Simulation summary

According to the filling of voids (a learned potential's choice of filling), GaNi4Zn (space group No. 38) (element: H) has a H atoms taken up per formula unit of 1.